Simulation summary

Formula	Space group	Case	Method	Remark	Lattice constant c [Å]	lab value
tetragonal lead titanate	P4mm, No. 99	(001) in-plane biaxial strain of -1%	GGA-PBEsol	doubtful	4.407	unstrained PbTiO3 (tetragonal perovskite type, P4mm): a = 3.896, c = 4.136 Å